First-principles data

| compound | space group | functional | result |
|---|---|---|---|
| In₃PuCl₆ | P2₁/c | r²SCAN+U | magnetisation μ0M 0.18 T |
| CuNpBr6 | C2 | r²SCAN+U+rVV10 | magnetisation μ0M 0.091 T |
| BaNpCl₆ | R3̄ | r²SCAN+U | magnetisation μ0M 0.13 T |
| MnTaS₄ | Pmn2₁ | r²SCAN+rVV10 | magnetisation μ0M 0.30 T; DOS spin polarization at EF 5 % |